DFT results

formula; case; theory; remark; result
α-cristobalite SiO2(101) with 4.9 single silanols per nm²; "etch step (*O)3SiF + HF(g) + H2O(g) → (*O)2SiF2 + *OH + H2O(g) (HF breaking the Si-O back bond, with H2O as the proton's relay; biaxially strained by -4%), 1.50 nm² cell"; HSE06-D3(BJ)//r²SCAN+rVV10; not checked against measurements; "co-adsorption energy of the two reactant molecules (negative if bound) -1.22 eV; relative energy of the separated products (separated reactants = 0) 0.31 eV; ΔE on going from isolated reactants to isolated products at the preferred site among those tested -0.37 eV; energy change on forming the adsorbed products from the separated reactants -0.04 eV"
β-Si3N4(10-10) with 4.5 NH2 and 4.5 NH per nm²; "etch step (*N)2Si(OH)2 + H2O(g) + H2O(g) → (*N)Si(OH)3 + *NH + H2O(g) (H2O breaking the Si-N back bond, with a second H2O as the proton's relay; once the site has reacted with 1 H2O), 1.32 nm² cell"; HSE06-D3(BJ)//r²SCAN+rVV10 with a ωB97M-V cluster correction; not checked against measurements; "co-adsorption energy of the two reactant molecules (negative if bound) -1.35 eV; relative energy of the separated products (separated reactants = 0) -0.26 eV; energy change on forming the adsorbed products from the separated reactants -0.72 eV"